Computed values

1. 0.25 ML O(hcp)/Ru(0001)-(2×2), Ru atom (in C7H5O2Ru; bonded to 7 C, and to 2 Ru of the surface) of reacted RuCpEt(CO)2 (split into C7H5O2Ru (on Ru) and C2H5 (on Ru)), coverage 0.99 per nm²: r2SCAN on r2SCAN+rVV10 geometries (remark: other products may be lower) Bader atomic charge q(Ru) in the electronic ground state 0.59 e, Bader atomic charge q(Ru) in the core-hole final state, hole charge counted 0.24 e, change in adsorbate Bader electron population from the ground state to the core-hole state (overestimates electron transfer) 1.03